Cu2Ag3 in R-3m
functional: vdW-DF3-opt1
average DOS within approximately ±0.2 eV of the Fermi level: 0.281 states/eV per atom

Zr5TiZn4 in P4/mmm
functional: HSE12
theoretical energy gap: 0.00 eV

ordered Hg0.75Zn0.25S in P-43m, V_{Zn}⁰ center, 32-atom simulation cell, with respect to the elemental phases
functional: r2SCAN+SOC
remark: doubtful: it includes the strain energy of another functional's geometry
formation energy E_f: 3.93 eV

Cs2GeSeTe (010) surface in P21/m, 6.6 Å slab
functional: HSE06
ionization potential (IP): 3.95 eV

Ca3STe2 in P63/mmc, V_{S}⁰ center, cell size N_atoms = 36
functional: DD-RSH-CAM
theoretical largest energy gap near the Fermi level: 1.377 eV
theoretical ε(lowest unoccupied) − ε(highest occupied): 1.332 eV

In3Ti (100) surface in I4/mmm, 8.3 Å slab
functional: HISS
average DOS within approximately ±0.2 eV of the Fermi level: 0.618 states/eV per atom

Al5GaP6 in R3, V_{P}⁰ center (site 2 of 4), cell size N_atoms = 48
functional: TASK
total magnetic moment per cell: 1 μ_B
largest local magnetic moment (spin contribution): 0.174 μ_B

MgIn4Ga4 in I4/mmm, neutral He interstitial, 27-atom cell, from the pure elements
functional: r²SCAN
formation energy E_f: 2.44 eV